{"formula": "Ag2MgSiSeTe3", "sg": "Cm", "xc": "GGA-PBEsol", "hole mass (harmonic mean over directions) [m_e]": 0.222, "shear modulus (Hill average) [GPa]": 14.01, "Young's modulus (Hill average) [GPa]": 38.29, "Poisson's ratio (Hill average)": 0.367, "longitudinal speed of sound in a polycrystal [km/s]": 3.563}
{"formula": "Pd4CuAg", "sg": "C2/m, #12", "xc": "PET-OMAD-S (machine-learned potential)", "volume [Å³/atom]": 14.4}
{"formula": "Ta2HfSiC4", "sg": "P3m1, #156", "xc": "r²SCAN", "elastic constant C33 [GPa]": 203.9, "elastic constant C44 [GPa]": 70.00, "Poisson's ratio (Hill average)": 0.360, "longitudinal speed of sound in a polycrystal [km/s]": 5.349, "transverse speed of sound in a polycrystal [km/s]": 2.501, "elastic Debye temperature [K]": 351.7}
{"formula": "Ti2RuGe2", "sg": "P4/mbm, #127", "xc": "GGA-PBEsol", "remark": "without LO-TO splitting", "highest zone-center phonon [cm-1]": 319}